formula  space group  case  functional  remark  result
HfPtO4  I41md  -  PBEsol  doubtful  total (electronic + ionic) dielectric constant 17.9
MgLa4Ag2Zn  R-3m  -  optB86b-vdW  -  DOS within ~0.2 eV of EF 1.179 states/eV per atom
C10H16N2O8Pd  P1  under 0.5 GPa  r2SCAN+rVV10  doubtful: the cell isn't fully relaxed  calculated minimum direct band gap 3.041 eV
MgAu2SiS4  I-42m  -  N12  -  wavenumber of the lowest-lying optical phonon at the Brillouin zone centre (negative if imaginary) -43.88 cm⁻¹
Pb2LaNbO6  C2/m  -  M06-SX  -  calculated minimum direct band gap 3.383 eV; median ħω of optical transitions 7.305 eV
Co8Pd3  C2/m  -  BEEF-vdW  doubtful: it includes the strain energy of another functional's geometry  ΔEf 0.11 eV atom⁻¹
Cs2BaZn2Te4  C2/m  -  BEEF-vdW  -  calculated band gap 1.25 eV
Ti5RuFe4  P4/mmm  uniaxial ε_[110] = +2.4%, ε⊥ = 0  r2SCAN  -  mean nearest-neighbour distance 2.565 Å; shortest Ru–neighbor distance in the first coordination shell 2.614 Å; distance from Ru to its farthest first-shell neighbor 2.655 Å
NbMnC  P-62m  -  PET-OMat-S (machine-learned potential)  -  VRH shear modulus G 165.5 GPa; Young's modulus E in the Hill approximation 417.6 GPa; elastic stiffness coefficient c11 501.1 GPa; elastic stiffness coefficient c12 176.0 GPa; elastic stiffness coefficient c13 205.7 GPa; elastic stiffness coefficient c33 449.2 GPa
alpha-Zn2V2O7  C2/c  at 1.5 GPa  r2SCAN  -  distance from V to its farthest first-shell neighbor 1.766 Å; volume strain εV -3.172 %
Hf2TlC  P63/mmc  +3% uniaxial strain along [0001], other dimensions held  HSE12s  -  calculated band gap 0.00 eV
CoPt5Zn4  P4/mmm  -  MACE-MPA-0 (machine-learned potential)  -  wavenumber of the lowest-lying optical phonon at the Brillouin zone centre (negative if imaginary) 38.95 cm⁻¹
BeAg2PbTe4  Ama2  -  PET-MAD-S 1.6 (machine-learned potential)  -  cell volume per atom 31.6 Å^3/atom
ScSbS  P4/nmm  +3% uniaxial strain along [001]  HSE12  -  DOS within ~0.2 eV of EF 0.049 states/eV per atom
MgMnCoPt  P-42m  +2% biaxial strain in (100), no Poisson relaxation  PBEsol  -  magnetic moment per atom 1.08 Bohr magnetons per atom
Mg6AgGa2  P-62m  -  SevenNet-l3i5 (machine-learned potential)  -  cell volume per atom 20.2 Å^3/atom